Simulation summary

| Compound | System | Functional | Remark | Result |
|---|---|---|---|---|
| Pca2_1 Hf<sub>0.5</sub>Zr<sub>0.5</sub>O<sub>2</sub> (101) slab in vacuum (3 cation layers) | adsorbate-free, polar axis c, Hf and Zr ordered in alternate layers, +/− faces defined by the as-cleaved polarization | r²SCAN+rVV10 | not checked against measurements; the film left that phase as it relaxed, and what it became depends on the search | eff. coordination no., cation layer 1 from the positive-polarization side 4.8; eff. coordination no., cation layer 2 from the positive-polarization side 5.8; eff. coordination no., cation layer 3 from the positive-polarization side 4.8 |
| isolated slab of 4 cation layers cleaved from bulk rutile GeO<sub>2</sub> (P42/mnm) along the (110) plane | uncapped, biaxial strain: -2% | r²SCAN+rVV10 | not checked against measurements | CN_eff (cation layer 1 from the surface, two-face average) 5.3; CN_eff (cation layer 2 from the surface, two-face average) 5.9 |
| a free-standing (011) film of 8 cation layers cut from monoclinic (P21/c) HfO2 | at +1.5% biaxial strain, bare | r²SCAN+rVV10 | not checked against measurements | CN_eff (cation layer 1 from the surface, two-face average) 5.2; CN_eff (cation layer 2 from the surface, two-face average) 6.4; CN_eff (cation layer 3 from the surface, two-face average) 6.7; CN_eff (cation layer 4 from the surface, two-face average) 6.7 |
| a free-standing (111) film of 4 cation layers cut from polar orthorhombic (Pca21) ZrO2 | polar axis c, with 1 × (F⁻ added on the positive face and O replaced by F on the negative face) per 46 Å² cell | r²SCAN+rVV10 | not checked against measurements | eff. coordination no., cation layer 1 from the positive-polarization side 5.8; eff. coordination no., cation layer 2 from the positive-polarization side 6.7; eff. coordination no., cation layer 3 from the positive-polarization side 6.7; eff. coordination no., cation layer 4 from the positive-polarization side 5.8 |
| a free-standing (100) film of 6 cation layers cut from θ (C2/m) Al2O3 | indexed on a 11.8 × 2.9 × 5.6 Å cell, 2×1 cell, with 2 × (O replaced by NH) on each face per 33 Å² cell | r²SCAN+rVV10 | not checked against measurements | CN_eff (cation layer 1 from the surface, two-face average) 4.5; CN_eff (cation layer 2 from the surface, two-face average) 4.9; CN_eff (cation layer 3 from the surface, two-face average) 4.9 |
| isolated slab of 6 cation layers cleaved from bulk rutile SnO<sub>2</sub> (P42/mnm) along the (100) plane | 2×1 cell of area 30 Å², 2 O on each side replaced one-for-one with NH | r²SCAN+rVV10 | not checked against measurements; sensitive to the arrangement of H | effective coordination number (ECN) in cation layer 1, counting from the face with higher E<sub>vac</sub> 4.9; effective coordination number (ECN) in cation layer 2, counting from the face with higher E<sub>vac</sub> 6.0; effective coordination number (ECN) in cation layer 3, counting from the face with higher E<sub>vac</sub> 6.0; effective coordination number (ECN) in cation layer 4, counting from the face with higher E<sub>vac</sub> 6.0; effective coordination number (ECN) in cation layer 5, counting from the face with higher E<sub>vac</sub> 6.0; effective coordination number (ECN) in cation layer 6, counting from the face with higher E<sub>vac</sub> 4.9 |
| free-standing (110) film of 8 cation layers cut from zinc blende (F-43m) AlN | indices in the a, b, c = 4.4, 4.4, 4.4 Å setting, adsorbate-free | r²SCAN+rVV10 | not checked against measurements | CN_eff (cation layer 1 from the surface, two-face average) 3.0; CN_eff (cation layer 2 from the surface, two-face average) 4.0; CN_eff (cation layer 3 from the surface, two-face average) 4.0; CN_eff (cation layer 4 from the surface, two-face average) 4.0 |
| unsupported (100) thin film of I41/amd anatase TiO<sub>2</sub> with a thickness of 8 metal-atom layers | clean slab | r²SCAN+rVV10 | not checked against measurements | CN_eff (cation layer 1 from the surface, two-face average) 4.5; CN_eff (cation layer 2 from the surface, two-face average) 5.7; CN_eff (cation layer 3 from the surface, two-face average) 5.9; CN_eff (cation layer 4 from the surface, two-face average) 5.9 |
| (110)-cut slab of B1-GaN (Fm-3m) with 16 cationic layers and vacuum on both sides | clean slab | r²SCAN+rVV10 | not checked against measurements | CN_eff (cation layer 1 from the surface, two-face average) 2.9; CN_eff (cation layer 2 from the surface, two-face average) 4.0; CN_eff (cation layer 3 from the surface, two-face average) 4.0; CN_eff (cation layer 4 from the surface, two-face average) 4.2; CN_eff (cation layer 5 from the surface, two-face average) 5.6; CN_eff (cation layer 6 from the surface, two-face average) 6.0 |
| a free-standing (010) film of 10 cation layers cut from β (C2/m) Ga2O3 | indexed on a 12.2 × 3.0 × 5.8 Å cell, with 3 × (O replaced by NH) on each face per 69 Å² cell | r²SCAN+rVV10 | not checked against measurements | CN_eff (cation layer 1 from the surface, two-face average) 3.7; CN_eff (cation layer 2 from the surface, two-face average) 4.4; CN_eff (cation layer 3 from the surface, two-face average) 4.9; CN_eff (cation layer 4 from the surface, two-face average) 4.9; CN_eff (cation layer 5 from the surface, two-face average) 4.9 |